Crystal; Space group; Functional; Calculated minimum direct band gap [eV]
Hf2SnS6; P-3m1; HSE06+D3; 2.624